With r2SCAN+D3(BJ), we obtain for triclinic CuAgHPS4 in #1 (remark: doubtful: it includes the strain energy of another functional's geometry) an excess enthalpy over a mechanical mixture of P1 Ag2HPS4 and P1 Cu2HPS4 of 0.887 meV per atom.